With hybrid DFT (HSE06), we obtain for Hf on the Al site in tetragonal ordered In₀.₅Al₀.₅P (P4̄m2) a closest hafnium–phosphorus distance, charge state +1 of 2.52 Å, a displacement of Hf from the lattice site in charge state +1 of 0.01 Å, a closest hafnium–phosphorus distance, charge state 0 of 2.53 Å and a displacement of Hf from the lattice site in charge state 0 of 0.01 Å.